Computed values

monoclinic In$_{3}$ZrCl$_{7}$ (Cm, no. 8); r2SCAN+rVV10 shifted to the HSE06 gap; n$_{∞}$: 2.10; ε$_{∞}$: 4.43; refractive index at a wavelength of 589 nm: 2.27; Δn(λ → ∞): 0.178; double refraction for 589 nm light: 0.273; E$_{onset}$ (direct absorption, α = 1/μm): 2.62 eV